- Ti3W (Cmcm), neutral W-on-Ti antisite (14-fold site), 32-atom cell, W-rich: HSE06 hybrid DFT (remark: doubtful: it includes the strain energy of another functional's geometry) energy of formation 0.21 eV
- GeSi4C2 (Cm), Ge_i^0 defect, 42-atom cell, from the pure elements: r2SCAN meta-GGA energy of formation 2.84 eV
- CdSiAsP (I212121), As_P^0 defect, 32-atom cell, from the pure elements: AM05 (remark: doubtful: it includes the strain energy of another functional's geometry) energy of formation 0.18 eV
- HfZrTiPd4As4 (P1), Vac_As^0 defect (next to 4 Pd, 2 Ti and 2 Zr), 33-atom cell, from the pure elements: r2SCAN meta-GGA energy of formation 3.06 eV